| Formula | System | Method | Remark | Result |
|---|---|---|---|---|
| reaction Ta(N(CH3)2)3N* + H* → Ta(N(CH3)2)2N* + HN(CH3)2* on N-terminated ε-TaN(10-11) | - | r2SCAN+rVV10//rev-vdW-DF2 | this method puts whole depositions too far uphill | reaction energy (each species adsorbed separately) -0.20 eV |
| Cu2O(100) surface bearing 5.6 bridging OH groups per nm², representing the native oxide of copper | reaction O-H* + MoCl5 → O-MoCl4* + HCl, slab cell with a surface area of 1.43 nm² | optB88-vdW//r2SCAN+rVV10 | not checked against measurements | reaction energy (from the separated reactants to the adsorbed products) -2.27 eV; reaction energy (from the separated reactants to the separated products) -1.86 eV; desorption energy of the gaseous product 0.42 eV |
| bare Ru(0001) | reaction Hf(NMe2)4 → C8H23HfN4* + H* (by C-H scission; Hf(NMe2)4 = tetrakis(dimethylamido)hafnium) at a full inhibitor layer of ethanol (bound by EtOH → C2H5O* + ½ H2; 5.7 per nm²), less one molecule per cell,, 1.57 nm² cell | optB88-vdW//r2SCAN+rVV10 | not checked against measurements; the inhibitors move aside, over an unknown barrier | reaction energy (from the separated reactants to the adsorbed products) -0.43 eV |
| (2×1)-reconstructed Ge(100) carrying one Cl on every dimer atom | etch step (*Ge)GeCl3 → *GeCl + GeCl2(g) (GeCl2 leaving; once the site has reacted with 2 Cl2), A = 1.28 nm² per surface cell | rev-vdW-DF2//r2SCAN+rVV10 | r2SCAN+rVV10 missed its lab check on desorption; includes the strain of a crowded layer | reaction energy (to the separated products) 0.03 eV; desorption energy of the gaseous product 0.26 eV |
| loss of one H atom from adsorbed CH3NH2 to the Al/Co-terminated CoAl(110) surface, leaving CH2NH2* and H* | - | rev-vdW-DF2 | not checked against measurements | reaction energy (each species adsorbed separately) -0.20 eV |
| splitting of the adsorbed amidinate complex Al(N(CH3)2)(Me-amd) into Al(Me-amd) and N(CH3)2 adsorbates on NiAl(110) terminated by aluminum and nickel | Me-amd: N,N'-dimethylacetamidinate | rev-vdW-DF2 | this method puts whole depositions too far uphill | reaction energy (each species adsorbed separately) 0.89 eV |
| dissociation of adsorbed HCl into adsorbed Cl and H on the Ni-terminated δ-Ni2Si(100) surface (lattice parameters b < a < c) | - | r2SCAN+rVV10//rev-vdW-DF2 | not checked against measurements | reaction energy (each species adsorbed separately) -1.16 eV |
| scission of surface-bound Mo(PF2)2(PF3) into surface-bound Mo(PF2)(PF3) and PF2 on Mo(110) | - | r2SCAN+rVV10//rev-vdW-DF2 | this method puts whole depositions too far uphill; a ligand is bound by another atom than usual | reaction energy (each species adsorbed separately) -0.15 eV |